With r2SCAN molecular dynamics, we obtain for one impact of a neutral 25 eV He atom on bare W(100) (incident along the normal, on a line that passes 0.70 Å from W at the top and 1.57 Å from W 1.5 Å below the top, slab at 0 K) (remark: one trajectory, not a mean) a largest depth attained by He along the inward normal from the uppermost host atom (negative above it) of -0.43 Å, a projectile–W distance of closest approach of 1.09 Å and a max. recoil energy (target W atoms) of 0.84 eV.